First-principles data

With hybrid DFT (HSE06), we obtain for Sn3Mo2S6Se4 [P3m1] (remark: doubtful: it includes the strain energy of another functional's geometry) an energy of formation of -0.33 eV/atom. With TM, we obtain for AlFeCu2 [Fm-3m] (remark: not the ground state) a volume of 12.1 Å³/atom. With DFT (r2SCAN), we obtain for CaZn [Cmcm] a density of states within about 0.2 eV of the Fermi level of 0.748 states/eV per atom. Calculations on NaAlSe2 [I-42d] (on the lattice of AgAlSe2) with DFT (PBEsol) (remark: without LO-TO splitting) yield a top optical phonon of 394 cm-1. Calculations on Pd4Pt2ZrHf [P4/mmm] with hybrid DFT (HSE06) (remark: doubtful: it includes the strain energy of another functional's geometry) yield an energy of formation of -1.11 eV/atom. Calculations on Al5Cr2V2 [Immm] (+2% biaxial (001) strain at constant perpendicular cell length) with DFT (r2SCAN) yield a net moment of 0.17 μB/atom. With rev-vdW-DF2, we obtain for Ge2BiSc3Te8 [Pm] a volume of 30.0 Å³/atom. With hybrid DFT (HSE06), we obtain for Ni2CuSn [Fm-3m] (-3% biaxial strain in the (111) plane) a density of states within about 0.2 eV of the Fermi level of 0.352 states/eV per atom, a mean Fermi velocity of 9.277 10⁵ m/s, an energy relative to the unstrained cell of 24.34 meV/atom and a mean in-plane stress, positive in tension of -10.35 GPa. Calculations on CuNiLa2 [Amm2] with LAK yield a calculated band gap of 0.00 eV. With PET-OMat-S (machine-learned potential), we obtain for SmFeGe [P4/nmm] a volume of 19.3 Å³/atom. Calculations on americium phosphide (AmP) [R-3m] with DFT (r2SCAN) (remark: not the ground state) yield a density of states within about 0.4 eV of the Fermi level of 1.635 states/eV per atom and a largest spin moment on one atom of 6.043 μB. Calculations on Ru8Pt [I4/mmm] with DFT (r2SCAN) yield an energy of formation of 0.07 eV/atom. Calculations on Ba2MnB2O6 [C2/m] (no spin) with MS1 (remark: doubtful: the cell isn't fully relaxed) yield a calculated band gap of 0.00 eV. With DFT (PBEsol), we obtain for In3B2Sb3P2 [C2/m] an energy of formation of 0.23 eV/atom. Calculations on C4H4As8 [P21/c] with SevenNet-l3i5+D3(BJ) (machine-learned potential) (remark: doubtful: it relaxed to a cell whose proportions differ from the given one's by over 8%) yield an energy of formation of 0.23 eV/atom. With DFT (PBEsol), we obtain for Cu4PtNb [F-43m] (under biaxial strain of +1.2% in the (001) plane) a calculated band gap of 0.00 eV. With hybrid DFT (HSE06), we obtain for Al2Ir2FeMnNb2 [P-4m2] (under biaxial strain of +1.5% in the (001) plane) a net moment of 0.13 μB/atom. Calculations on GaAlCu2O4 [R-3m] with DFT (PBEsol) (remark: doubtful: two programs disagree under PBEsol) yield a hole mass (harmonic mean over directions) of 1.651 m_e. With DFT (PBEsol), we obtain for Cd2SnS2Se [I4mm] (+1.5% biaxial (110) strain at constant perpendicular cell length) a density of states within about 0.2 eV of the Fermi level of 0.169 states/eV per atom, an energy relative to the unstrained cell of 4.293 meV/atom and a mean in-plane stress, positive in tension of 2.219 GPa. Calculations on In7P3As3Sb [Imm2] with MACE-MPA-0 (machine-learned potential) yield a shear modulus (Hill average) of 22.12 GPa, a Young's modulus (Hill average) of 58.67 GPa, a Poisson's ratio (Hill average) of 0.326, a Vickers hardness (empirical estimate) of 3.340 GPa, a longitudinal speed of sound in a polycrystal of 4.117 km/s and a transverse speed of sound in a polycrystal of 2.091 km/s. Calculations on CdNaCO3F [P-6m2] with DFT (r2SCAN) yield a mean electron mass of 0.45 m_e. Calculations on SnZnCuAgTe4 [Ama2] with DFT (r2SCAN) yield a volume of 30.4 Å³/atom. Calculations on Al4Ba [I4/mmm] with DFT-LDA yield a density of states within about 0.2 eV of the Fermi level of 0.291 states/eV per atom. With PBEsol+D3(BJ), we obtain for Mg2Hg2S3Te [P4mm] (remark: doubtful: it includes the strain energy of another functional's geometry) an energy of formation of -0.75 eV/atom. With DFT (PBEsol), we obtain for Pt4Ce3Ge2Si2 [Immm] (at p = 4.5 GPa) a density of states within about 0.4 eV of the Fermi level of 2.389 states/eV per atom, a spin polarisation near the Fermi level of 6.92 % and a largest spin moment on one atom of 0.184 μB. With SevenNet-0 (machine-learned potential), we obtain for Fe3Mo [Pmmn] (remark: without LO-TO splitting) a top optical phonon of 268 cm-1. Calculations on AuAg2Sn4 [C2/m] (+3% biaxial strain in the (001) plane) with GAM yield a density of states within about 0.2 eV of the Fermi level of 0.426 states/eV per atom. With DFT (PBEsol), we obtain for PdNiTl2Cs2Se4 [Pmm2] a volume of 28.4 Å³/atom. As measured, Sc2Se3 (Fddd) has a band gap of 2.13 eV. Calculations on Sc2Se3 [Fddd] with HSE12s yield a calculated smallest direct gap of 1.586 eV. With hybrid DFT (HSE06), we obtain for TiVO4 [Pmc21] (on the lattice of NbVO4) a largest spin moment on one atom of 0.838 μB. With SevenNet-l3i5 (machine-learned potential), we obtain for Pt6CrMo [P4/mmm] (remark: without LO-TO splitting) a top optical phonon of 208 cm-1. Calculations on cesium orthovanadate (Cs3VO4) [Imm2] (fixed Cs3TaO4 cell) with DFT (r2SCAN) (remark: doubtful) yield a hole mass (harmonic mean over directions) of 4.627 m_e.